Within PBEsol, AcCuOTe in P4/nmm is found to have a cell volume per atom of 20.9 Å3/atom.